Crystal & System & Theory & Result \\
\hline
fourth transition state in the aqueous cleavage of the Si-N bond of Si(NH2)3-NHSiH3 (a cluster model of silicon nitride) by HF & 3 further explicit waters, etchant at 1 mol/L, associative path; at this point: Si-N breaks & ωB97M-V/SMD//B3LYP-D4 & WBI(Si–N_leaving) 0.17; central Si atomic charge (IAO) 1.82 e; IAO charge on the leaving N -1.00 e \\
second transition state in the aqueous cleavage of the Si-N bond of Si(NH2)2F-NHSiH3 (a cluster model of silicon nitride) by water (helped by H2PO4⁻) & 3 further explicit waters, etchant at 1 mol/L, associative path; at this point: H transfer & ωB97M-V/SMD//B3LYP-D4 & WBI(Si–N_leaving) 0.78; central Si atomic charge (IAO) 1.81 e; IAO charge on the leaving N -1.18 e \\
third transition state for H$_{3}$PO$_{4}$-assisted hydrolysis of the Si–N bond in the silicon nitride cluster model Si(NH$_{2}$)$_{2}$F-NH$_{2}$ in aqueous solution & 3 further explicit waters, etchant at 1 mol/L, associative path; at this point: 2 H transfers & ωB97M-V/SMD//B3LYP-D4 & WBI(Si–N_leaving) 0.46; central Si atomic charge (IAO) 1.88 e; IAO charge on the leaving N -0.77 e \\
fourth intermediate in the aqueous cleavage of the Si-N bond of Si(OSiH3)2(NH2)-NHSiH3 (a cluster model of silicon oxynitride) by HF2⁻ & 3 further explicit waters, etchant at 1 mol/L, associative path; at this point: adduct & ωB97M-V/SMD//B3LYP-D4 & WBI(Si–N_leaving) 0.40; central Si atomic charge (IAO) 1.83 e; IAO charge on the leaving N -0.92 e \\
first intermediate in the aqueous cleavage of the Si-N bond of SiH2(NH2)-NHSiH3 (a cluster model of hydrogen-rich nitride or polysilazane) by water & 3 further explicit waters, in pure water, associative path; at this point: adduct & ωB97M-V/SMD//B3LYP-D4 & WBI(Si–N_leaving) 0.74; central Si atomic charge (IAO) 1.26 e; IAO charge on the leaving N -1.17 e; Si-O Wiberg bond order (new bond) 0.56 \\
second intermediate in the aqueous cleavage of the Si-N bond of SiF-NH at a corner of the cage Si4(NH)6, whose other corners bear H (a cluster model of silicon nitride) by HF & 3 further explicit waters, etchant at 1 mol/L, associative path; at this point: adduct & ωB97M-V/SMD//B3LYP-D4 & WBI(Si–N_leaving) 0.37; central Si atomic charge (IAO) 1.86 e; IAO charge on the leaving N -0.96 e \\
fourth transition state in the aqueous cleavage of the Si-N bond of Si(OH)3-NH2 (a cluster model of silicon nitride) by OH⁻ with N(CH3)4⁺ & 3 further explicit waters, etchant at 1 mol/L, its parts already together, associative path; at this point: Si-N breaks & ωB97M-V/SMD//B3LYP-D4 & WBI(Si–N_leaving) 0.20; central Si atomic charge (IAO) 1.84 e; IAO charge on the leaving N -0.80 e \\
the second transition state in the aqueous cleavage of the Si-N bond of Si(OH)3-N(SiH3)2 (a cluster model of silicon nitride) by NH3 & 3 further explicit waters, etchant at 1 mol/L, associative path; at this point: Si-N breaks & ωB97M-V/SMD//B3LYP-D4 & WBI(Si–N_leaving) 0.24; central Si atomic charge (IAO) 1.82 e; IAO charge on the leaving N -1.12 e \\
the third intermediate in the aqueous cleavage of the Si-N bond of Si(NHSiH3)2F-NHSiH3 (a cluster model of silicon nitride) by HF with H3O⁺ & 3 further explicit waters, etchant at 1 mol/L, its parts already together, associative path; at this point: adduct & ωB97M-V/SMD//B3LYP-D4 & WBI(Si–N_leaving) 0.84; central Si atomic charge (IAO) 1.87 e; IAO charge on the leaving N -1.17 e \\
first transition state in the aqueous cleavage of the Si-N bond of Si(OH)2F-NHSiH3 (a cluster model of silicon nitride) by water & 3 further explicit waters, in pure water, associative path; at this point: Si-O forms & ωB97M-V/SMD//B3LYP-D4 & WBI(Si–N_leaving) 0.76; central Si atomic charge (IAO) 1.90 e; IAO charge on the leaving N -1.20 e; Si-O Wiberg bond order (forming bond) 0.22 \\
the first intermediate in the aqueous cleavage of the Si-N bond of Si(OH)3-N(SiH3)2 (a cluster model of silicon nitride) by water & 3 further explicit waters, in pure water, associative path; at this point: adduct & ωB97M-V/SMD//B3LYP-D4 & WBI(Si–N_leaving) 0.69; central Si atomic charge (IAO) 1.82 e; IAO charge on the leaving N -1.32 e \\
the third transition state in the aqueous cleavage of the Si-N bond of Si(NH2)3-NH2 (a cluster model of silicon nitride) by HF with H3O⁺ & 3 further explicit waters, etchant at 1 mol/L, its parts already together, associative path; at this point: 2 H transfers & ωB97M-V/SMD//B3LYP-D4 & WBI(Si–N_leaving) 0.48; central Si atomic charge (IAO) 1.76 e; IAO charge on the leaving N -0.77 e \\